Computed values

PBE0 run on wurtzite AlP [P63mc], -1% uniaxial strain along [1-100] finished: computed band gap = 3.30 eV [observed: unstrained AlP (F-43m): band gap 2.45 eV (300 K, indirect)]